Calculated properties

hcp lead by RPBE + Boltzmann transport (remark: the phonons aren't converged; the lattice has imaginary phonons at 295 K in one or more functionals; the mean free path is too short for Boltzmann transport to be reliable) -> phonon-limited resistivity at 295 K (along a) 25.2 μΩ cm, phonon-limited resistivity at 295 K (along c) 22.2 μΩ cm, phonon-limited resistivity at 295 K (averaged over directions) 24.1 μΩ cm